Calculations on the reaction PH2* + H* → PH* + H2(g) (elimination from an adsorbed fragment; the group's H leaves with the other site's H) at two bonded surface atoms (Ga-PH2 and Sb-H) on GaSb (110) surface, otherwise clean (lateral cell area of 1.58 nm²) with RPBE//r²SCAN+rVV10 (remark: not checked against measurements) yield a reaction energy with products at infinite separation of 0.22 eV, an energy change of reaction up to the adsorbed products of 0.31 eV and a desorption energy of the gaseous product of -0.09 eV.
Calculations on CH3CHI adsorbed on Ru(0001) precovered with 1.9 (EtCp) per nm² (1.59 nm² cell) with r²SCAN+rVV10//rev-vdW-DF2 (remark: the same calculation in rev-vdW-DF2 missed its lab check on clean surfaces; the clean surface's cell may differ in width) yield an adsorption energy relative to that on the clean surface (positive = destabilized) of 0.27 eV.
With r²SCAN on HSE06 geometries, we obtain for Au_Si in 4H-silicon carbide (4H polytype, charge -1, spin 1, on the hexagonal site of Si, about Cs symmetry, nucleus: C with 3 Si at 1.83 to 1.84 Å and 1 Au at 2.14 Å, 2.14 Å from the atom with the most spin, mean of 2 alike) (remark: the ground state is unsure; in a test radical the isotropic part was over 25% off the all-electron value) an isotropic ¹³C hyperfine coupling constant of 30.0 MHz and an anisotropic ¹³C HFC A_aniso (A∥ = A_iso + 2A_aniso) of 15.2 MHz.
With r2SCAN, we obtain for Li on Be's site next to a vacancy of Be in wurtzite BeO in P63mc (in the lowest form on its migration path) (remark: the pair may not be bound; a rival form or path lies close; not checked against measurements) a P_min (q = -3, EF at VBM), lowest principal value of the elastic dipole tensor Pij (P > 0 for expansion) of 2.2 eV, a median eigenvalue of Pij for q = -3 and EF = Ev (positive = lattice expansion) of 23.0 eV and a largest eigenvalue of the defect force-dipole tensor at charge -3, with the Fermi level at the valence band edge (positive when the defect expands the lattice) of 23.9 eV.
With r²SCAN+rVV10, we obtain for gallium(II) sulfide in P6_3/mmc, No. 194 (β-GaS structure, uniaxial tensile stress along [0001]) (remark: the structure may change to another form before the highest stress) a Cauchy stress at 10% tensile strain of 1.17 GPa and a Cauchy stress at 12.5% tensile strain of 1.06 GPa.
Calculations on OH⁻-induced Si–H bond rupture in Si(SiH3)3-H (a molecular model of silicon) in aqueous media (microsolvated by 6 extra waters, 1 mol/L etchant, associative route) with PBE0-D3(BJ)/SMD//B3LYP-D4 (remark: this method missed its lab check) yield a complexation free energy at 25 °C (reactant complex minus separated reactants) of 28.2 kJ mol⁻¹, a G_rel of the 1st TS (forming Si–O bond, 25 °C, zero at separated reactants) of 56.6 kJ mol⁻¹, a free energy of the adduct intermediate relative to the isolated reactants at 25 °C of 41.0 kJ mol⁻¹, a G(TS2) − G(separated reactants) for the Si–H bond-breaking and H-transfer step at 25 °C of 77.8 kJ mol⁻¹ and a ΔG(separated reactants → product complex) at 25 °C of -45.9 kJ mol⁻¹.
With r²SCAN + a Boltzmann size-effect model, we obtain for Nb3B4 in Immm, No. 71 ((011)-oriented single crystal, current in the (011) plane at 90° to [100], completely diffuse boundary scattering at the surfaces) (remark: not checked against measurements; its bulk resistivity comes from a calculation that missed its lab check) a thin-film resistivity at 295 K and 5 nm thickness of 23.3 μΩ cm, a thin-film resistivity at 295 K and 10 nm thickness of 17.4 μΩ cm and a thin-film resistivity at 295 K and 20 nm thickness of 14.2 μΩ cm.
With a mean-field microkinetic model on optB88-vdW//rev-vdW-DF2 (worse than guessing on published processes), we obtain for thermally driven ALD of platinum on platinum (111) with Pt(C5H7O2)2, O2 and NH3 dosed in that order (doses: 10 Pa for 2 s then 100 Pa for 10 s then 100 Pa for 10 s, with 5 s purges, acac: acetylacetonate) (remark: this model missed its lab check; the model has no sink for the precursor's carbon, so any that stays limits growth; self-limited growth, with solid C favoured) a net growth per cycle of platinum at a deposition temperature of 100 °C of 0.17 atoms/nm² and a net growth per cycle of platinum at a deposition temperature of 200 °C of 2.8 atoms/nm².
With RPBE//r²SCAN+rVV10, we obtain for the reaction NH2(surface) + HF(g) → F(surface) + NH3(g) on reconstructed NH2-bearing α-cristobalite SiO2(101) with F in place of 3.7 NH2 per nm² (A = 1.63 nm² per surface cell) (remark: not checked against measurements; the surface is metastable, as it has a lower form) an average reaction energy from zero to this coverage of -0.90 eV and an average reaction energy from 2.5 per nm² to this coverage of -0.83 eV.
With r²SCAN with semicore states, we obtain for an In atom (bonded to 5 O at 2.10 to 2.22 Å) (the higher in coupling of 2 such) in a-InZnO (In:Zn = 1:1) (non-defective cell, melt-quench realization 7) (remark: such values missed their lab check, which had only other elements; a learned potential made the glass) a C_Q(¹¹⁵In) of 261 MHz.
With HSE06, we obtain for carbon in place of silicon close to where SiO2 meets the polar surfaces of the 4H polytype of SiC (2.3 Å into amorphous SiO2 from interface 2 (C face, (000-1), of 4H-SiC), site bonded to 4 O) (remark: one site in one model) an integrated spin density in charge state 0 of 0.00 Bohr magnetons, a length of the shortest bond formed by the C atom, with O, charge state 0 of 1.262 Å and an intrinsic atomic orbital (IAO) partial charge of C in charge state 0 of 0.81 e.
Calculations on a Si vacancy with added 3 H near the interface of Si4O5N2 on Si(001) (3.4 Å into the Si from interface 1) with r2SCAN (remark: one site in one model; this method missed its lab check) yield an equilibrium Si-H bond length, charge state 0 of 1.479 Å, a harmonic Si–H stretching wavenumber in charge state 0 of 2239 cm-1, a Si-H stretch wavenumber with anharmonic correction, charge 0 of 2164 cm-1, a harmonic ν(Si-D) at q = 0 of 1611 cm-1 and an anharmonic Si-D stretch wavenumber at charge state 0 of 1572 cm-1.